{"formula": "hafnium", "sg": "P63/mmc", "case": "Pt substitutional", "xc": "RPBE on r2SCAN geometries", "remark": "not checked against measurements", "dissolution energy of Pt, referenced to bulk Pt [eV]": -1.12}
{"formula": "bare (10-10) face of GaN", "case": "Cl atom (bonded to N of the surface) of reacted Cl2 (split into Cl (on N) and Cl (on Ga)), coverage 1.01 per nm²", "xc": "r2SCAN ΔSCF on r2SCAN+rVV10 geometries", "remark": "not checked against measurements; other products may be lower", "Cl 2p3/2 XPS shift, initial-state part (ref. Cl bonded to Cl in Cl2 gas) [eV]": -0.23}
{"formula": "C substituting for Si at the coincidence interface of Si-terminated NiSi2(111) with N-terminated TiN(111)", "case": "one solute atom per 0.88 nm², matched at 7:12 surface cells, rotated by 10.9°, TiN strained by -2.8% and -2.8%", "xc": "DFT-r2SCAN", "remark": "this method missed its lab check; an idealized interface, with no sites tried inside the TiN; the fracture surfaces are metastable; the conductor would break within itself first", "Rice-Wang embrittlement energy per solute atom, signed negative for embrittlers and positive for cohesion enhancers, solute ending up on the NiSi2 fracture surface [eV]": -1.20, "change in interfacial work of separation ΔW_sep per area, solute on the NiSi2 side after fracture [J/m^2]": -0.22}
{"formula": "amorphous-phase As2Se3", "case": "reaction As-As + HF → As-F + H-As of one molecule with one As-As bond, at one 2.51 Å bond picked as typical, with the attacked As bonded to 2 Se and 1 As, and the leaving As to 2 Se and 1 As at angles of 94° and 101° to the bond", "xc": "r2SCAN+rVV10", "remark": "this method missed its lab check on reaction energies; a learned potential made the glass", "change in Gibbs free energy on reaction at 1 bar per gaseous species and 25 °C [eV]": 1.14, "change in Gibbs free energy on reaction at 1 bar per gaseous species and 400 °C [eV]": 1.69, "change in Gibbs free energy on reaction at 1 bar per gaseous species and 900 °C [eV]": 2.37}
{"formula": "gaseous MoCpBr(CO)2", "xc": "PW6B95-D3(BJ)//ωB97X-D3(BJ)", "S–T gap (E_triplet − E_singlet) [kJ/mol]": 12.3}
{"formula": "W_Hf near the amorphous HfO2/WSe2 monolayer heterointerface", "case": "3.4 Å into the amorphous HfO2 from interface 1, at a site bonded to 6 O", "xc": "TASK", "remark": "one site in one model; shallow levels aren't counted", "lowest-energy charge state when the Fermi level lies at the monolayer WSe2 valence-band edge [e]": 2, "charge state with the lowest formation energy for EF at the CBM of ML WSe2 [e]": 0.00}
{"formula": "α-AlF3(01-12), six-coordinated site", "case": "ligand transfer F* + SOCl2 → Cl* + SOFCl, which hands Cl to a top Al atom (originally bonded to 6 F), 1.92 nm² cell", "xc": "rev-vdW-DF2//r2SCAN+rVV10", "remark": "r2SCAN+rVV10 missed its lab check on barriers; a lower path may exist; the saddle may be that of another motion", "energy barrier from the adsorbed state [eV]": 0.97, "apparent activation barrier relative to the separated reactants [eV]": -0.30, "energy barrier of the back reaction from the adsorbed products [eV]": 0.30, "overall barrier including desorption (largest rise from any state to a later one) [eV]": 1.62}
{"formula": "monoclinic hafnium oxide", "case": "W interstitial defect, net spin 0 μB at charge +4 and 1 μB at charge +3", "xc": "DFT-HSE06", "remark": "the spin is unsure; an unsure charge correction", "ΔQ (+4/+3) [amu^½ Å]": 2.39, "largest single-atom relaxation between charge states +4 and +3 [Å]": 0.14}
{"formula": "missing oxygen atom near the interface of o-HfO2(100) on a-SiO2", "case": "0.3 Å into the orthorhombic HfO2 from interface 1, at a site bonded to 2 Hf + 1 Si", "xc": "DFT-HSE06", "remark": "one site in one model; this method missed its lab check", "Hubbard U of the defect level, U_eff, with q = -1 as the middle charge state [eV]": 0.09}
{"formula": "4H-polytype SiC(0001) with every topmost Si atom bearing one OH", "case": "ordered monolayer of the aminosilane C10H17NSi (O-H* + R-SiMe2(NMe2) → O-SiMe2R* + HNMe2, R = phenyl), 2.44 molecules per nm², 1 per cell", "xc": "rev-vdW-DF2", "remark": "this kind of calculation missed its lab check; on the hexagonally stacked one of this polytype's two terraces", "z_max(molecules) − z_max(uncoated surface), excluding H atoms [Å]": 5.1}
{"formula": "interstitial N at the (114)[1-10] symmetric tilt grain boundary in C11b MoSi2", "case": "one solute atom per 0.81 nm²", "xc": "DFT-PBEsol", "remark": "not checked against measurements; the fracture surfaces are metastable", "Rice-Wang change in work of separation per solute atom, solute left in its as-cleaved position (negative if embrittling) [eV]": -1.76}
{"formula": "HfH(NH2)Cl adsorbed on Hf/N-terminated HfN(100)", "xc": "rev-vdW-DF2", "Hf-H bond length of the adsorbed species [Å]": 1.99, "Hf-N bond length of the adsorbed species [Å]": 2.16, "N-H bond length of the adsorbed species [Å]": 1.03}
{"formula": "B on Si's site near the interface of SiO2 on Si(001) (model 2)", "case": "0.6 Å into the amorphous SiO2 from interface 1", "xc": "DFT-HSE06", "remark": "one site in one model; this method missed its lab check", "trap energy ET − EV for the +1/0 transition, referenced to the Si valence band [eV]": 0.27, "trap energy ET − EV for the 0/-1 transition, referenced to the Si valence band [eV]": 0.94}
{"formula": "a-InGaZnO (In:Ga:Zn = 4:1:1)", "case": "O atom (bonded to 2 Ga and 1 Zn; 3.08 Å from the defect) at an O vacancy holding one H (charge -1; as H on metal; the missing O was bonded to 1 In and 2 Ga; nearest metals Ga at 1.6 Å, In at 1.7 Å, Ga at 2.1 Å, In at 3.5 Å and In at 3.6 Å)", "xc": "HSE06 on r2SCAN geometries", "remark": "such values missed their lab check; a learned potential made the glass; it may ionize in a larger cell; metals trap two of the electrons, and in HSE06 such forms are almost never as stable as charge +1", "¹⁷O C_Q [MHz]": 5.41}
{"formula": "zinc-blende SiGe", "case": "Fe on the Si site, an ordered alloy, in its lowest form at each charge", "xc": "DFT-r2SCAN", "remark": "the spin is unsure; not checked against measurements", "(0/−) level relative to the valence band maximum [eV]": 0.16, "∂(ε(0/-1) − E_VBM)/∂P [meV/GPa]": 6, "pressure coefficient of EC − ε(0/-1) [meV/GPa]": -23}
{"formula": "SiGe (F-43m) with Cd replacing 3.12% of the Ge atoms (7.3×10²⁰ cm⁻³)", "case": "ordered alloy, periodic array of neutral dopants, at the undoped r2SCAN lattice, no spin-orbit coupling", "xc": "TASK on r2SCAN geometries", "remark": "not checked against measurements", "Fermi level depth below the valence band maximum (undoped host, rigid-band approximation, same hole concentration) [eV]": 0.501, "Fermi-level DOS of the undoped crystal in the rigid-band approximation (RBA) at the same hole density p [per eV per cm³]": 5e+21}
{"formula": "clean C54-TiSi2(001) slab", "case": "Si atom (bonded to 2 H, and to 2 Si and Ti of the surface) of intact adsorbed SiH2, coverage 0.64 per nm²", "xc": "r2SCAN ΔSCF on r2SCAN+rVV10 geometries", "remark": "its lab check passed, but had no case like this; the thin slab distorts; the surface is metastable, as it has a lower form", "Si 2p3/2 core-level binding energy (CLBE, Fermi-level reference, aligned to one measured peak) [eV]": 99.71, "Si 2p3/2 binding energy shift relative to the substrate peak [eV]": 0.73, "Si 2p3/2 XPS shift due to initial-state effects, measured from the substrate's own peak [eV]": 0.46, "relaxation contribution to the Si 2p3/2 chemical shift with respect to the substrate peak [eV]": 0.27}
{"formula": "Si(110) surface with all other sites capped by H", "case": "band of the antisymmetric Si-H stretch of SiH3 bonded to Si (one mode per cell) at the reacting site after the step Si2H6(g) → Si2H5* + H* (at two bonded surface atoms (bare Si and bare Si)), 1.3 nm² cell", "xc": "r2SCAN+rVV10", "remark": "not checked against measurements; the product may have lower forms", "IIR per cell (E ⊥ surface) [km/mol]": 1.8}
{"formula": "amorphous In-Zn-O with In:Zn = 1:3", "case": "81 O atoms, defect-free, quenched sample 7", "xc": "LAK on r2SCAN geometries", "remark": "such values missed their lab check; a learned potential made the glass", "absolute oxygen-17 quadrupolar coupling C_Q averaged over all oxygen atoms [MHz]": 2.42, "mean abs(C_Q) of ¹⁷O (7 sites, O–metal CN = 3) [MHz]": 3.56, "mean abs(C_Q) of ¹⁷O (72 sites, O–metal CN = 4) [MHz]": 2.33}
{"formula": "single Ga atom on free-standing monolayer 1H-MoTe2 with one Te of the top layer substituted by O", "xc": "r2SCAN+rVV10", "remark": "this method missed its lab check", "depth of the deepest binding site below the free-atom energy (positive if bound) [eV]": 2.18, "saddle-point energy for permeation relative to the free atom [eV]": 0.34, "ΔE at the most stable site vs. bulk Ga [eV]": 0.85, "formation energy of the pass-through transition state, referenced to bulk Ga [eV]": 3.37, "energy of the lowest-energy site referenced to the adatom on the pristine sheet [eV]": -0.79, "energy difference between the penetration transition state and an adatom on the pristine sheet, positive if the transition state is higher [eV]": 1.72}
{"formula": "reaction Ir(EtCp)(cod)* + O* → Ir(EtCp)* + cyclo[CH(O)CH2CH2CHCHCH2CH2CH]* on Ir(211) precovered with 7.7 O per nm²", "case": "1.82 nm² cell, cod: 1,5-cyclooctadiene", "xc": "rev-vdW-DF2", "remark": "this method missed its lab check on clean surfaces' barriers; the path may rise further; only an estimate, as no saddle converged; further bonds break past the saddle", "ETS − EIS, with the reactants adsorbed separately as the initial state [eV]": 3.05}
{"formula": "amorphous Si3N4 surface with 4.3 F/nm² and 4.3 NH/nm²", "case": "etch step (*N)2(*NH)SiF + H2O(g) → (*N)2SiF(OH)···*NH2 (H2O adding across the Si-N back bond (to *NH)), at the Si that starts bonded to F at 1.59, N at 1.69, N at 1.80 and N at 1.84 Å, 1.16 nm² cell", "xc": "rev-vdW-DF2//r2SCAN+rVV10", "remark": "r2SCAN+rVV10 missed its lab check on barriers; its edge-sharing tetrahedra may be unusually reactive; one patch of a glass that a learned potential made; one site of one small amorphous model; the surface is metastable, as it has a lower form", "activation energy Ea with respect to the adsorbed reactant state [eV]": 1.87, "transition state energy ETS referenced to the free reactants [eV]": 1.29}
{"formula": "2H-MoSe2", "sg": "P63/mmc", "case": "Bi on Mo's site, with the pure elements as reservoirs", "xc": "r2SCAN+rVV10 with HSE06 band edges", "remark": "not converged with the cell's size; not checked against measurements", "formation energy for EF in the middle of the band gap [eV]": 4.94, "ground-state defect charge for EF − EV = Eg/2 [e]": -1}
{"formula": "HfO2-on-SiO2 dielectric stack on the (001) surface of silicon", "case": "Hf atom (bonded to 6 O at 1.98 to 2.44 Å; 2.5 Å from the defect's centre; 1.3 Å into the amorphous HfO2 from the SiO2/HfO2 interface nearest the channel's upper face) at an O vacancy (charge 0; 0.1 Å into the amorphous HfO2 from the SiO2/HfO2 interface nearest the channel's upper face) in a stack", "xc": "r2SCAN ΔSCF on HSE06 geometries", "remark": "atoms' shifts narrowly missed their lab check; one small model of the interface; includes a wider rearrangement of the stack; atoms move off their sites; without the defect, a final state kept from drawing electrons into an empty level; a final state kept from drawing electrons into an empty level; the frozen core made Hf's shifts 21% too large in test molecules", "Hf 4f core-level shift (CLS) referenced to the same atom in the defect-free cell [eV]": 0.28}